SiHCl3* → SiCl3* + H* on Rh(111)
functional: RPBE//rev-vdW-DF2
remark: it probably has a faster way to split; no saddle, as the path falls straight to the products; the top lies below the separated reactants or products
E_max of the proposed path vs. gas-phase reactant: 0.43 eV

reaction O2* → 2 O* on Ru(0001) precovered with 2.9 tmm per nm², 1.02 nm² cell, tmm: trimethylenemethane
functional: optB88-vdW//rev-vdW-DF2
remark: the same calculation in rev-vdW-DF2 missed its lab check on clean surfaces' barriers; any barrier to entering the layer is left out; no saddle, as the path falls straight to the products; the top lies below the separated reactants or products
E_max of the proposed path vs. gas-phase reactant: -2.37 eV

the reaction MoO2Cl2* → MoO2Cl* + Cl* on Mo(110) precovered with 3.6 C2H5 per nm², 1.12 nm² cell
functional: optB88-vdW//rev-vdW-DF2
remark: the same calculation in rev-vdW-DF2 missed its lab check on clean surfaces' barriers; no saddle, and the path may rise further
E_max of the proposed path vs. gas-phase reactant: -4.46 eV

Al(CH3)3* → Al(CH3)2* + CH3* on Co(0001)
functional: RPBE//rev-vdW-DF2
remark: it probably has a faster way to split; no saddle, as the path falls straight to the products; a reactant or product has no intact minimum
E_max of the proposed path vs. gas-phase reactant: 0.05 eV

I2* → 2 I* on W(110)
functional: RPBE//rev-vdW-DF2
remark: no saddle, as the path falls straight to the products; a reactant or product has no intact minimum
E_max of the proposed path vs. gas-phase reactant: -3.42 eV

the reaction O3* → O2* + O* on Ir(211)
functional: r2SCAN+rVV10//rev-vdW-DF2
remark: the same calculation in rev-vdW-DF2 missed its lab check; it probably has a faster way to split; no saddle, as the path falls straight to the products
E_max of the proposed path vs. gas-phase reactant: -3.92 eV

decomposition of surface-bound Al(C2H5)2Br to surface-bound Al(C2H5)Br and C2H5 on aluminum-terminated Al3Ti(110)
functional: RPBE//rev-vdW-DF2
remark: no saddle, as the path falls straight to the products; a reactant or product has no intact minimum
E_max of the proposed path vs. gas-phase reactant: -0.29 eV

the reaction HCl* → Cl* + H* on Si/Ti-terminated C54-TiSi2(131) (axes a < b < c)
functional: RPBE//rev-vdW-DF2
remark: probably too high; no saddle, as the path falls straight to the products; a reactant or product has no intact minimum
E_max of the proposed path vs. gas-phase reactant: -0.31 eV

dissociation of Al(C2H5)3* into Al(C2H5)2* and C2H5* on the Al/Ni-terminated NiAl(110) surface precovered with 22.4 Ni atoms per nm², simulation cell of 0.94 nm² in the surface plane
functional: rev-vdW-DF2
remark: this method missed its lab check on clean surfaces' barriers; the surface itself rearranges; the program warned about an electronic state; the layer rearranges into a lower form than its reference; no saddle was found on the path; a reactant or product has no intact minimum; further bonds break past the saddle
E_max of the proposed path vs. gas-phase reactant: -2.73 eV
difference in the proposed energy profile's maximum, precovered minus clean surface, with the gas phase as energy zero: -1.75 eV

reaction Cu(dmap)2* → Cu(dmap)* + dmap* on Al-terminated θ-CuAl2(001) precovered with 1.6 dmap per nm², 1.83 nm² cell, dmap: 1-dimethylamino-2-propoxide
functional: rev-vdW-DF2
remark: this method missed its lab check on clean surfaces' barriers; the surface itself rearranges; the layer rearranges into a higher form than its reference, and a lower one may exist; the barrier may be far too high, as the top wasn't joined to the reactant; no saddle, as the path falls straight to the products
E_max of the proposed path vs. gas-phase reactant: -2.68 eV